crystal, space group, case, functional, calculated band gap [eV]
Zn2SbTi3O8, R-3m, +2% biaxial strain in the (10-10) plane, GAM, 0.00